Q: What does DFT-HSE06 give for BaNiSnGe2 (100) (I4mm) (6.9 Å thick layer)?
A: The workfunction is 3.55 eV.

Q: What does N12 give for the (101) surface of Hf5NbFe4 (P4/mmm) (9.2 Å film)?
A: The workfunction is 3.60 eV.

Task: estimate the DFT-r2SCAN result for Nb5Ru6Pd (001) (Immm) (12.7 Å thick layer).
Answer: workfunction 4.60 eV

Task: estimate the DFT-PBEsol result for the (110) surface of TiCo2Al3 (P4/mmm) (6.0 Å film).
Answer: workfunction 4.57 eV

Q: What does DFT-r2SCAN give for the (001) surface of Zr3Ti2N5 (I4/mmm) (11.1 Å film)?
A: The workfunction is 1.95 eV.

Q: What does r2SCAN+D4 give for the (11-20) surface of LaAu4AgGa2 (R-3m) (6.7 Å film)?
A: The workfunction is 4.15 eV.

Q: What does DFT-r2SCAN give for Ti3VC2P2 (11-20) (P3m1) (6.2 Å thick layer)?
A: The workfunction is 4.22 eV.

Task: estimate the vdW-DF-cx result for In3Sb2 (10-10) (P-3m1) (17.0 Å thick layer).
Answer: workfunction 4.22 eV

Q: What does DFT-HSE06 give for PdNiP (100) (P4/nmm) (14.3 Å thick layer)?
A: The workfunction is 5.17 eV.

Task: estimate the DFT (LDA) result for the (100) surface of SrScSn (P4/nmm) (9.5 Å film).
Answer: workfunction 3.17 eV

Task: estimate the DFT-r2SCAN result for a (100) slab of IrO2 (roughly 9 Å in thickness, outermost O sites occupied by Se).
Answer: workfunction 5.13 eV

Q: What does DFT-HSE06 give for Y3FeAg (010) (P21/m) (7.6 Å thick layer)?
A: The workfunction is 2.67 eV.

Q: What does DFT-HSE06 give for a (110) slab of Hf3Nb2C3N2 (film thickness ~9 Å, plane indexed on the ordered lattice, B replacing the outermost C atoms)?
A: The workfunction is 3.83 eV.

Q: What does DFT-PBEsol give for the (110) surface of Nb4W3Mo4 (C2/m) (13.3 Å film)?
A: The workfunction is 4.34 eV.

Q: What does DFT-r2SCAN give for the (010) surface of PtCu2Al (C2/m) (4.2 Å film)?
A: The workfunction is 4.34 eV.

Q: What does DFT-PBEsol give for the (001) surface of SbAlTe3 (P-1) (21.5 Å film)?
A: The workfunction is 4.13 eV.